optPBE-vdW run on GaNiTi (space group I4mm) finished: mean density of states in a window of roughly ±0.2 eV centred on E_F = 0.954 states/eV per atom, average Fermi velocity = 2.594 10⁵ m/s, ħω_p (directional average) = 3.756 eV, ħω_p,ab = 3.448 eV, c-axis Drude plasma frequency = 4.305 eV, orientation-averaged ρλ product = 11.76 10⁻¹⁶ Ω m²
PBEsol+DMFT run on ZrTiNbN3 (space group P3m1) finished: largest persistent d-electron local moment in the paramagnet = 0.078 μB, instantaneous d-shell moment (maximum over sites) = 1.600 μB, m*/m_band = 1.109